{"formula": "Ca2 Mn1 O8 Ti2 (110) surface", "sg": "C2/m", "case": "15.6 Å film", "xc": "optB88-vdW", "remark": "doubtful: it includes the strain energy of another functional's geometry", "surface energy γ [J/m^2]": 1.15}
{"formula": "half-Heusler TiPtGe (110) surface", "case": "10.5 Å film", "xc": "DFT (LDA)", "IP [eV]": 4.54}